CdInSbTe (space group R3m) / r2SCAN+rVV10 / m<sub>e</sub>* 0.05 mₑ